- monoclinic K5SbO5 (space group C2, No. 5): r2SCAN formation energy relative to the convex hull 57 meV/atom, crystal binding energy relative to isolated atoms 3.48 eV/atom, mass density 3.15 g/cc, energy of formation including the spin-orbit interaction -1.569 eV/atom